Simulation summary

Crystal  System  Theory  Voronoi spin population of the atom [electrons]
wurtzite ZnO  sulfur–copper complex (S_O–Cu_Zn), charge +2, spin 1/2, about C1 symmetry, nucleus: Zn with 4 O at 1.91 to 2.03 Å and 1 Cu at 2.59 Å, 2.59 Å from the atom with the most spin  DD-PBE0 on HSE06 geometries  0.005